orthorhombic potassium metaniobate / DFT (r2SCAN) / energy separation between the two highest valence bands: 0.02 eV
Lu<sub>2</sub>Co<sub>7</sub> (#166) / DFT (r2SCAN) / theoretical density: 10.2 g/cm³
MnPtPuO<sub>6</sub> (#15) / r2SCAN+U / computed smallest direct gap: 0.51 eV / bandgap calculated with spin–orbit coupling (SOC): 0.41 eV
Ti2PtAl (Immm) / DFT (r2SCAN) / electronic DOS at the Fermi energy: 0.65 per eV per atom
Ni<sub>9</sub>SnSi<sub>2</sub> (#123) / DFT (r2SCAN) / R at λ = 450 nm: 58 % / R at λ = 550 nm: 68 % / R at λ = 633 nm: 70 % / R at λ = 650 nm: 70 %
BiMnVO<sub>5</sub> (#2) / r2SCAN+U shifted to the HSE06 gap / computed onset energy in excess of the band gap E<sub>g</sub>: 0.02 eV / photon energy hν at the 10 per micron onset of direct absorption: 2.54 eV / α<sub>dir</sub>(589 nm): 0.00 per μm / theoretical maximum power conversion efficiency of a 0.5 μm thick solar cell from direct absorption: 16.2 %
Sc<sub>2</sub>PtCu (#123) / DFT (r2SCAN) / Sc–Cu nearest-neighbor distance: 2.82 Å / Sc–Pt nearest-neighbor distance: 2.82 Å
RbPbPO4 (P21/m) / hybrid DFT (HSE06) / computed smallest direct gap: 4.87 eV / bandgap calculated with spin–orbit coupling (SOC): 4.60 eV / computed min. direct gap (incl. SOC): 4.61 eV